{"formula": "a single Cu adatom on one layer of pseudomorphic Ru on Mo(110)", "xc": "transition-state theory on PBEsol with r²SCAN+rVV10's prefactor", "remark": "not checked against measurements; the added element's arrangement is assumed", "adatom hop rate per path along the easy diffusion direction at 25 °C [s⁻¹]": 400, "adatom hop rate per path along the easy diffusion direction at 100 °C [s⁻¹]": 40000, "adatom hop rate per path along the easy diffusion direction at 250 °C [s⁻¹]": 7.8e+06}
{"formula": "single copper adatom on the (111) surface of aluminum whose outermost layer is 25 at.% copper", "xc": "transition-state theory on r²SCAN+rVV10", "remark": "not checked against measurements; the adatom is partly embedded, or the surface buckles under it; the added element's arrangement is assumed", "adatom hop rate per path along the easy diffusion direction at 25 °C [s⁻¹]": 0.042, "adatom hop rate per path along the easy diffusion direction at 100 °C [s⁻¹]": 27, "adatom hop rate per path along the easy diffusion direction at 250 °C [s⁻¹]": 45000, "adatom hop rate per path along the easy diffusion direction at 400 °C [s⁻¹]": 2.7e+06}
{"formula": "one Ag adatom on the Ru(0001) surface biaxially compressed by 3%", "xc": "transition-state theory on r²SCAN+rVV10", "remark": "not checked against measurements; only a scale, as the barrier is under 3 kT", "adatom hop rate per path along the easy diffusion direction at 25 °C [s⁻¹]": 9.7e+10, "adatom hop rate per path along the easy diffusion direction at 100 °C [s⁻¹]": 1.6e+11, "adatom hop rate per path along the easy diffusion direction at 250 °C [s⁻¹]": 2.7e+11, "adatom hop rate per path along the easy diffusion direction at 400 °C [s⁻¹]": 3.7e+11}
{"formula": "a single Pd adatom on Ta(100)", "xc": "transition-state theory on PBEsol with r²SCAN+rVV10's prefactor", "remark": "the same calculation in r2SCAN+rVV10 missed its lab check on barriers", "adatom hop rate per path along the easy diffusion direction at 25 °C [s⁻¹]": 6.1e-09, "adatom hop rate per path along the easy diffusion direction at 100 °C [s⁻¹]": 8.4e-05, "adatom hop rate per path along the easy diffusion direction at 250 °C [s⁻¹]": 4.4, "adatom hop rate per path along the easy diffusion direction at 400 °C [s⁻¹]": 1800}
{"formula": "manganese adatom on gold (111)", "xc": "transition-state theory on PBEsol with r²SCAN+rVV10's prefactor", "remark": "the same calculation in r2SCAN+rVV10 missed its lab check on barriers; only a scale, as the barrier is under 3 kT", "adatom hop rate per path along the easy diffusion direction at 100 °C [s⁻¹]": 2e+11, "adatom hop rate per path along the easy diffusion direction at 250 °C [s⁻¹]": 4.1e+11, "adatom hop rate per path along the easy diffusion direction at 400 °C [s⁻¹]": 6.1e+11}
{"formula": "platinum adatom on rhodium (111)", "xc": "transition-state theory on r²SCAN+rVV10 with PBEsol's prefactor", "remark": "this method missed its lab check on barriers; the slab's magnetism may be an artefact", "adatom hop rate per path along the easy diffusion direction at 25 °C [s⁻¹]": 6.2e+08, "adatom hop rate per path along the easy diffusion direction at 100 °C [s⁻¹]": 3e+09, "adatom hop rate per path along the easy diffusion direction at 250 °C [s⁻¹]": 1.8e+10, "adatom hop rate per path along the easy diffusion direction at 400 °C [s⁻¹]": 4.7e+10}